Simulation summary

r2SCAN run on Zr₄PtGa [P4/mcc, tetragonal], (221) facet finished: WF = 3.81 eV
r2SCAN run on La3ZnO6 [Cmc21], (010) surface finished: surface energy = 0.80 J m-2
the study of a defect (r2SCAN, against HSE06's band edges) run on K₂PtAs₂ [Cmcm, orthorhombic], hydrogen interstitial defect finished: defect formation energy for a midgap Fermi level, minimized over the allowed atomic chemical potentials = 1.21 eV
r2SCAN run on Ta₄Cu₃ [P6/mmm, hexagonal], (10-12) facet finished: WF = 4.17 eV
r2SCAN+rVV10 run on SrAl₂Te₂Se₂ [Cccm, orthorhombic], (010) facet finished: surface energy = 0.39 J m-2
r2SCAN run on Ba₂PtAu [Amm2, orthorhombic] finished: bulk modulus = 40 GPa
HSE06 run on Cu₂GeTe₃ (copper germanium telluride) [Cc, monoclinic] finished: theoretical energy gap = 0.18 eV
r2SCAN run on Sc4TaRu5 [P4/mmm], (111) surface finished: WF = 4.02 eV
PBEsol run on ZrNi₄Sn [F-43m, cubic] finished: density ρ = 9.25 g/cm^3, energy above the lowest-energy combination of other phases = 24 meV per atom, DOS(EF) = 0.98 per eV per atom
G0W0 with the Bethe-Salpeter equation (from r2SCAN) run on tetragonal yttrium digermanate finished: theoretical optical energy gap from BSE on top of G0W0 = 6.16 eV, G0W0-BSE energy of the first direct exciton = 6.16 eV, theoretical excitonic binding energy entering the optical bandgap = 0.54 eV
r2SCAN run on Ni2CrSe4 [Cm], (101) surface, slab: large finished: r²SCAN ΔE_ads(F) = 0.075 eV
r2SCAN run on PdSe (palladium monoselenide) [P4₂/m, tetragonal] finished: shear modulus of elasticity = 25 GPa, modulus of elasticity = 69 GPa